Computed values

ordered Sn0.2Ge0.8Te (space group Cm) / GGA-PBE / V/N: 29.0 Å³ per atom